Relaxed structures from a DFT study of Mn on In's site at the In core of the Lomer edge dislocation in InP (F-43m)

They can include metastable forms and reference structures, such as a clean host or a free molecule. Learned potentials proposed many of the starting structures, and made any amorphous part.

The defect in the dipole's cell (In279MnP280, net moment 4.2 μB), relaxed in r2SCAN:
560
Lattice="20.6708 -20.9767 -2.0937 20.6722 20.9767 2.0832 0 0 16.707" pbc="T T T"
P 11.021 -5.523 -0.071
In 9.091 -1.571 -0.051
In 20.705 -18.759 -0.005
P 22.864 -17.254 -0.006
P 18.736 -17.202 -0.005
In 21.265 -12.769 -0.006
In 25.399 -12.801 -0.008
In 17.207 -12.647 -0.006
In 13.131 -12.45 -0.004
P 23.349 -11.26 -0.007
P 27.554 -11.347 -0.008
P 19.281 -11.201 -0.006
P 11.022 -11.096 -0.004
P 15.231 -11.098 -0.007
In 8.975 -6.929 -0.002
In 13.068 -6.928 -0.005
In 17.181 -6.828 -0.007
In 21.201 -6.741 -0.007
In 25.361 -6.732 -0.007
In 29.587 -6.651 -0.008
In 33.8 -6.651 -0.008
P 6.955 -5.432 -0.007
P 15.091 -5.435 -0.01
P 19.12 -5.227 -0.007
P 23.234 -5.224 -0.007
P 27.416 -5.174 -0.007
P 35.971 -5.174 -0.009
P 31.693 -5.065 -0.008
In 12.961 -1.574 -0.05
In 1.552 -0.769 -0.002
In 5.653 -0.839 -0.005
In 16.392 -0.839 -0.007
In 20.492 -0.77 -0.007
In 24.69 -0.733 -0.006
In 38.697 -0.733 -0.011
In 28.961 -0.648 -0.007
In 34.426 -0.647 -0.009
P 20.231 -20.204 2.083
In 23.124 -15.779 2.083
In 19.006 -15.738 2.083
P 25.284 -14.313 2.079
P 21.114 -14.243 2.082
P 17.117 -14.08 2.082
In 19.295 -9.753 2.081
In 23.367 -9.757 2.081
In 27.55 -9.795 2.08
In 11.022 -9.7 2.088
In 15.219 -9.701 2.084
P 8.921 -8.332 2.088
P 13.123 -8.331 2.086
P 17.267 -8.252 2.08
P 25.452 -8.253 2.081
P 21.313 -8.219 2.082
P 29.62 -8.208 2.08
In 11.022 -4.261 2.059
In 7.039 -4.047 2.098
In 15.007 -4.049 2.094
In 18.903 -3.771 2.085
In 23.018 -3.739 2.082
In 27.266 -3.659 2.082
In 36.121 -3.659 2.079
In 31.694 -3.51 2.08
P 5.263 -2.28 2.091
P 16.782 -2.281 2.089
P 20.877 -2.219 2.085
P 25.043 -2.205 2.083
P 38.343 -2.204 2.078
P 29.362 -2.111 2.081
P 34.024 -2.111 2.08
In 8.533 2.021 2.118
In 13.512 2.021 2.116
In 4.218 2.194 2.099
In 17.827 2.194 2.095
In 22.011 2.217 2.085
In 26.097 2.255 2.082
In 37.292 2.255 2.079
In 29.917 2.757 2.083
In 33.471 2.757 2.079
P 11.023 3.226 2.093
P 6.477 3.607 2.081
P 15.568 3.607 2.079
P 19.852 3.722 2.085
P 23.981 3.774 2.083
P 27.81 4.071 2.082
P 35.579 4.072 2.079
P 31.694 4.472 2.081
In 8.946 8.02 2.087
In 13.099 8.02 2.086
In 17.318 8.175 2.084
In 21.452 8.208 2.083
In 25.509 8.33 2.082
In 29.585 8.527 2.081
P 11.023 9.611 2.086
P 15.163 9.629 2.085
P 19.367 9.716 2.083
P 23.435 9.776 2.083
P 27.485 9.879 2.079
In 17.356 14.244 2.084
In 21.515 14.236 2.083
In 25.537 14.15 2.08
P 23.596 15.749 2.081
P 19.482 15.753 2.083
P 9.118 -2.637 2.173
P 12.928 -2.641 2.173
In 20.702 -18.759 4.172
P 22.861 -17.255 4.17
P 18.734 -17.201 4.171
In 21.265 -12.768 4.171
In 25.399 -12.802 4.168
In 17.209 -12.649 4.172
In 13.132 -12.452 4.174
P 23.35 -11.26 4.169
P 27.553 -11.347 4.169
P 19.281 -11.199 4.17
P 11.022 -11.101 4.176
P 15.233 -11.101 4.174
In 8.949 -6.943 4.181
In 13.095 -6.942 4.18
In 17.195 -6.84 4.173
In 21.206 -6.742 4.171
In 25.363 -6.733 4.169
In 29.588 -6.652 4.169
In 33.8 -6.652 4.169
P 11.022 -5.559 4.202
P 6.937 -5.445 4.188
P 15.107 -5.446 4.186
P 19.125 -5.23 4.174
P 23.238 -5.224 4.171
P 27.417 -5.174 4.17
P 35.97 -5.174 4.167
P 31.693 -5.065 4.169
In 9.657 -1.174 4.228
In 12.389 -1.177 4.228
In 1.562 -0.764 4.179
In 5.709 -0.846 4.186
In 16.335 -0.846 4.184
In 20.483 -0.764 4.174
In 24.69 -0.733 4.171
In 38.698 -0.733 4.167
In 28.961 -0.647 4.169
In 34.426 -0.647 4.168
P 7.92 0.628 4.185
P 14.124 0.627 4.184
P 3.751 0.743 4.178
P 18.293 0.742 4.174
P 22.485 0.772 4.172
P 26.695 0.836 4.17
P 36.693 0.837 4.167
P 30.577 1.376 4.171
P 32.81 1.377 4.168
In 11.023 4.825 4.188
In 6.659 5.108 4.173
In 15.386 5.109 4.171
In 19.592 5.197 4.174
In 23.71 5.238 4.171
In 27.697 5.505 4.171
In 35.691 5.505 4.167
In 31.694 5.824 4.169
P 13.125 6.45 4.174
P 8.921 6.45 4.175
P 17.433 6.663 4.171
P 21.603 6.733 4.171
P 25.598 6.897 4.17
P 29.589 7.135 4.169
P 33.799 7.136 4.168
In 11.023 11.175 4.175
In 15.166 11.182 4.174
In 19.349 11.22 4.172
In 23.421 11.224 4.17
In 27.496 11.275 4.171
P 17.264 12.723 4.173
P 25.449 12.726 4.167
P 13.097 12.769 4.174
P 21.403 12.758 4.171
In 19.698 17.238 4.172
In 23.813 17.206 4.172
P 21.839 18.758 4.173
P 20.231 -20.205 6.259
In 23.124 -15.78 6.259
In 19.007 -15.738 6.26
P 25.28 -14.309 6.258
P 21.113 -14.243 6.259
P 17.118 -14.081 6.261
In 19.298 -9.755 6.26
In 23.369 -9.758 6.258
In 27.55 -9.795 6.257
In 11.022 -9.702 6.266
In 15.221 -9.703 6.264
P 8.92 -8.335 6.272
P 13.123 -8.334 6.271
P 17.27 -8.255 6.263
P 25.453 -8.254 6.258
P 21.315 -8.22 6.259
P 29.62 -8.208 6.257
In 11.022 -4.13 6.275
In 7.057 -4.016 6.271
In 14.988 -4.017 6.269
In 18.905 -3.767 6.263
In 23.02 -3.738 6.259
In 27.268 -3.659 6.258
In 36.12 -3.659 6.256
In 31.694 -3.51 6.257
P 9.071 -2.58 6.266
P 12.973 -2.582 6.267
P 5.251 -2.28 6.269
P 16.793 -2.281 6.266
P 20.882 -2.219 6.261
P 25.046 -2.205 6.26
P 38.341 -2.204 6.255
P 29.363 -2.111 6.258
P 34.023 -2.111 6.257
In 8.505 2.026 6.277
In 13.539 2.026 6.276
In 4.211 2.189 6.268
In 17.834 2.188 6.264
In 22.014 2.217 6.261
In 26.098 2.254 6.259
In 37.291 2.254 6.255
In 29.918 2.757 6.259
In 33.47 2.757 6.256
P 11.023 3.215 6.265
P 6.46 3.618 6.264
P 15.586 3.618 6.261
P 19.855 3.721 6.261
P 23.983 3.775 6.26
P 27.81 4.071 6.259
P 35.578 4.072 6.255
P 31.694 4.472 6.258
In 8.945 8.019 6.264
In 13.101 8.019 6.264
In 17.318 8.175 6.26
In 21.452 8.208 6.26
In 25.507 8.327 6.26
In 29.584 8.524 6.259
P 11.023 9.609 6.262
P 15.164 9.629 6.262
P 19.367 9.716 6.26
P 23.435 9.778 6.258
P 27.483 9.875 6.26
In 25.522 14.137 6.26
In 17.354 14.244 6.261
In 21.51 14.235 6.26
P 23.591 15.747 6.261
P 19.479 15.753 6.261
In 20.703 -18.76 8.347
P 22.861 -17.256 8.347
P 18.734 -17.202 8.348
In 21.265 -12.768 8.348
In 25.399 -12.801 8.347
In 17.209 -12.648 8.35
P 23.35 -11.26 8.348
P 27.553 -11.347 8.346
P 19.282 -11.2 8.349
In 21.206 -6.742 8.348
In 25.363 -6.733 8.346
In 29.588 -6.652 8.345
In 33.799 -6.651 8.345
P 19.127 -5.23 8.349
P 23.238 -5.224 8.347
P 27.418 -5.174 8.347
P 35.969 -5.174 8.344
P 31.693 -5.064 8.345
In 20.48 -0.764 8.349
In 24.689 -0.733 8.348
In 38.698 -0.732 8.343
In 28.961 -0.647 8.346
In 34.426 -0.647 8.345
P 18.291 0.74 8.349
P 22.484 0.771 8.348
P 26.695 0.836 8.347
P 36.693 0.837 8.344
P 30.577 1.376 8.347
P 32.81 1.377 8.345
In 19.593 5.196 8.35
In 23.71 5.238 8.349
In 27.697 5.504 8.348
In 35.691 5.504 8.344
In 31.694 5.824 8.347
P 17.437 6.667 8.35
P 21.603 6.733 8.348
P 25.598 6.896 8.349
P 29.588 7.134 8.347
P 33.8 7.134 8.346
In 19.348 11.218 8.349
In 23.418 11.222 8.349
P 17.263 12.723 8.35
P 25.446 12.722 8.35
P 21.401 12.757 8.349
In 19.696 17.239 8.35
P 21.834 18.758 8.349
In 13.133 -12.453 8.352
P 11.022 -11.103 8.353
P 15.232 -11.1 8.354
In 8.953 -6.924 8.356
In 13.091 -6.923 8.355
In 17.189 -6.833 8.35
P 11.021 -5.538 8.355
P 6.937 -5.435 8.354
P 15.108 -5.436 8.352
In 9.654 -1.22 8.353
In 12.391 -1.222 8.353
In 1.565 -0.764 8.354
In 5.721 -0.841 8.355
In 16.323 -0.841 8.352
P 7.936 0.618 8.352
P 14.108 0.618 8.35
P 3.753 0.74 8.353
In 11.023 4.817 8.352
In 6.655 5.114 8.352
In 15.391 5.113 8.351
P 8.921 6.448 8.351
P 13.124 6.448 8.35
In 11.023 11.175 8.351
In 15.166 11.181 8.35
In 27.494 11.274 8.351
P 13.096 12.768 8.351
In 23.811 17.21 8.35
P 20.231 -20.205 10.436
In 23.124 -15.778 10.434
In 19.007 -15.738 10.437
P 25.284 -14.313 10.436
P 21.114 -14.243 10.436
P 17.118 -14.081 10.438
In 19.295 -9.753 10.437
In 23.367 -9.757 10.436
In 27.551 -9.795 10.434
In 11.022 -9.695 10.438
In 15.215 -9.694 10.441
P 8.924 -8.324 10.444
P 13.119 -8.324 10.442
P 17.268 -8.253 10.438
P 25.453 -8.253 10.435
P 21.313 -8.219 10.437
P 29.62 -8.208 10.434
In 7.064 -4.014 10.441
In 14.981 -4.015 10.438
In 18.902 -3.766 10.436
In 23.019 -3.737 10.435
In 27.267 -3.659 10.435
In 36.12 -3.658 10.433
In 31.694 -3.51 10.434
P 9.079 -2.582 10.431
P 12.966 -2.584 10.431
P 5.253 -2.281 10.438
P 16.79 -2.281 10.435
P 20.881 -2.219 10.436
P 25.046 -2.205 10.436
P 38.341 -2.204 10.431
P 29.363 -2.111 10.434
P 34.024 -2.111 10.434
In 8.507 2.022 10.431
In 13.538 2.021 10.43
In 4.212 2.188 10.439
In 17.833 2.188 10.435
In 22.013 2.216 10.436
In 26.097 2.254 10.436
In 37.291 2.254 10.432
In 29.918 2.756 10.436
In 33.471 2.757 10.433
P 11.023 3.214 10.437
P 6.461 3.617 10.439
P 15.584 3.616 10.438
P 19.855 3.721 10.438
P 23.982 3.774 10.437
P 27.81 4.071 10.437
P 35.579 4.071 10.433
P 31.694 4.471 10.435
In 8.945 8.019 10.438
In 13.101 8.019 10.437
In 17.318 8.175 10.439
In 21.452 8.208 10.437
In 25.507 8.328 10.438
In 29.583 8.524 10.436
P 11.023 9.609 10.439
P 15.163 9.629 10.439
P 19.367 9.716 10.438
P 23.434 9.777 10.438
P 27.483 9.876 10.44
In 25.528 14.145 10.437
In 17.354 14.244 10.438
In 21.51 14.235 10.437
P 23.589 15.747 10.437
P 19.478 15.753 10.438
In 11.022 -4.151 10.459
In 20.705 -18.759 12.522
P 22.864 -17.254 12.523
P 18.736 -17.202 12.525
In 21.265 -12.768 12.525
In 25.399 -12.801 12.523
In 17.208 -12.647 12.525
In 13.13 -12.449 12.527
P 23.35 -11.26 12.524
P 27.554 -11.347 12.523
P 19.281 -11.2 12.526
P 11.022 -11.096 12.528
P 15.231 -11.1 12.526
In 8.995 -6.902 12.524
In 13.048 -6.902 12.522
In 17.185 -6.833 12.527
In 21.202 -6.74 12.525
In 25.361 -6.732 12.523
In 29.588 -6.651 12.522
In 33.8 -6.651 12.522
P 6.947 -5.445 12.519
P 15.097 -5.446 12.516
P 19.121 -5.229 12.525
P 23.236 -5.224 12.524
P 27.417 -5.174 12.524
P 35.97 -5.174 12.521
P 31.693 -5.064 12.522
In 9.656 -1.188 12.485
In 12.388 -1.191 12.486
In 1.563 -0.764 12.528
In 5.713 -0.846 12.522
In 16.33 -0.846 12.519
In 20.481 -0.764 12.523
In 24.689 -0.733 12.525
In 38.698 -0.733 12.52
In 28.961 -0.648 12.523
In 34.426 -0.647 12.522
P 7.921 0.622 12.518
P 14.121 0.621 12.517
P 3.752 0.74 12.528
P 18.292 0.74 12.524
P 22.484 0.771 12.525
P 26.694 0.836 12.524
P 36.693 0.837 12.521
P 30.577 1.376 12.524
P 32.81 1.377 12.521
In 11.023 4.823 12.515
In 6.659 5.109 12.528
In 15.387 5.108 12.527
In 19.592 5.198 12.524
In 23.709 5.238 12.525
In 27.697 5.504 12.525
In 35.691 5.504 12.521
In 31.694 5.824 12.523
P 8.921 6.45 12.527
P 13.125 6.449 12.526
P 17.433 6.664 12.528
P 21.603 6.733 12.525
P 25.598 6.895 12.526
P 29.589 7.134 12.525
P 33.799 7.134 12.524
In 11.023 11.175 12.527
In 15.166 11.182 12.527
In 19.349 11.22 12.527
In 23.421 11.224 12.526
In 27.501 11.283 12.527
P 17.264 12.723 12.527
P 25.448 12.724 12.525
P 13.096 12.769 12.527
P 21.403 12.758 12.526
In 19.697 17.24 12.525
In 23.813 17.211 12.524
P 21.835 18.758 12.524
P 11.021 -5.474 12.583
P 9.221 -2.714 14.507
P 12.825 -2.716 14.507
P 20.229 -20.202 14.613
In 23.126 -15.78 14.612
In 19.007 -15.738 14.613
P 25.285 -14.313 14.611
P 21.115 -14.244 14.613
P 17.118 -14.08 14.613
In 19.294 -9.753 14.614
In 23.367 -9.756 14.612
In 27.55 -9.795 14.611
In 11.022 -9.691 14.616
In 15.212 -9.694 14.612
P 8.923 -8.321 14.609
P 13.12 -8.32 14.607
P 17.266 -8.253 14.615
P 25.452 -8.253 14.612
P 21.312 -8.219 14.613
P 29.62 -8.208 14.611
Mn 11.022 -4.259 14.63
In 7.094 -4.03 14.598
In 14.953 -4.032 14.596
In 18.888 -3.768 14.611
In 23.013 -3.738 14.612
In 27.265 -3.659 14.612
In 36.122 -3.658 14.609
In 31.694 -3.51 14.611
P 5.286 -2.289 14.613
P 16.76 -2.288 14.61
P 20.869 -2.222 14.611
P 25.041 -2.205 14.613
P 38.346 -2.205 14.608
P 29.361 -2.111 14.611
P 34.025 -2.111 14.61
In 8.527 2.018 14.582
In 13.517 2.018 14.581
In 4.217 2.195 14.604
In 17.827 2.194 14.601
In 22.011 2.217 14.612
In 26.097 2.254 14.613
In 37.292 2.254 14.609
In 29.918 2.756 14.613
In 33.471 2.757 14.61
P 11.023 3.223 14.608
P 6.475 3.609 14.621
P 15.57 3.608 14.619
P 19.852 3.722 14.613
P 23.981 3.774 14.613
P 27.809 4.071 14.613
P 35.579 4.071 14.61
P 31.694 4.471 14.612
In 8.946 8.02 14.614
In 13.1 8.02 14.614
In 17.318 8.175 14.615
In 21.452 8.209 14.614
In 25.508 8.329 14.613
In 29.586 8.527 14.612
P 11.023 9.61 14.616
P 15.163 9.629 14.616
P 19.367 9.716 14.615
P 23.435 9.778 14.615
P 27.484 9.877 14.613
In 25.532 14.144 14.614
In 17.355 14.245 14.615
In 21.514 14.237 14.614
P 23.595 15.748 14.612
P 19.481 15.753 14.614
P 7.963 0.636 16.705
P 14.081 0.636 16.704
P 3.733 0.766 16.705
P 18.311 0.766 16.701
P 22.486 0.774 16.702
P 26.694 0.836 16.701
P 36.693 0.837 16.697
P 30.577 1.376 16.701
P 32.81 1.377 16.698
In 11.023 4.823 16.702
In 6.662 5.112 16.704
In 15.384 5.112 16.703
In 19.59 5.197 16.703
In 23.709 5.238 16.702
In 27.697 5.505 16.701
In 35.691 5.505 16.697
In 31.694 5.824 16.7
P 8.923 6.45 16.704
P 13.123 6.45 16.704
P 17.432 6.663 16.703
P 21.601 6.732 16.702
P 25.598 6.896 16.702
P 29.589 7.135 16.7
P 33.799 7.135 16.699
In 11.023 11.176 16.704
In 15.166 11.182 16.704
In 19.35 11.22 16.703
In 23.423 11.225 16.703
In 27.504 11.283 16.698
P 17.264 12.723 16.703
P 25.45 12.725 16.702
P 13.097 12.769 16.704
P 21.404 12.758 16.702
In 19.703 17.239 16.702
In 23.829 17.21 16.699
P 21.847 18.755 16.699
